Calculated properties

compound  symmetry  system  functional  remark  isotropic ¹³C hyperfine coupling constant [MHz]  axial component b of the carbon-13 hyperfine tensor (A∥ = a + 2b) [MHz]
C  #227  B_C-O_C pair, charge -2, spin 1/2, about C1 symmetry, nucleus: C with 3 C at 1.45 to 1.47 Å, 2.95 Å from the atom with the most spin  r²SCAN on HSE06 geometries  in a test radical the isotropic part was over 25% off the all-electron value  51.8  14.6
4H-SiC  P63mc  Mg on Si's site next to Sc on Si's site, 4H polytype, charge +1, spin 2, on the hexagonal site of Si and the quasi-cubic site of Si, about Cs symmetry, nucleus: C with 2 Si at 1.82 Å, 1 Mg at 2.09 Å and 1 Sc at 2.16 Å, 3.3 Å from the atom with the most spin  r²SCAN on HSE06 geometries  the ground state is unsure; in a test radical the isotropic part was over 25% off the all-electron value  18.2  12.1